1. GaAs in F-43m, cubic, B on Ga's site at the extrinsic stacking fault on (111), 0 charge state, referenced to the corresponding site in the bulk: HSE06 on r2SCAN geometries (VASP) (remark: not checked against measurements) site energy (1.2 Å from the fault's middle towards the anion face, in cubic stacking) -0.002 eV, site energy (2.0 Å from the fault's middle towards the cation face, in hexagonal stacking) 0.042 eV, site energy (5.3 Å from the fault's middle towards the cation face, in cubic stacking) -0.008 eV
2. monoclinic HfO2, complex of F on the O site and F in an interstitial position, charge -1, spin 1/2, on the O site with 3 Hf at a mean 2.08 Å, about C1 symmetry, nucleus: Hf with 7 O at 2.04 to 2.21 Å, 4.06 Å from the atom with the most spin: PBEsol on HSE06 geometries (remark: hardly checked against measurements for such a metal; the orbital term is left out, and may be large; the isotropic part lacks core polarization) isotropic ¹⁷⁷Hf hyperfine coupling a 23.0 MHz, axial ¹⁷⁷Hf hyperfine coupling b (A∥ = a + 2b) -0.89 MHz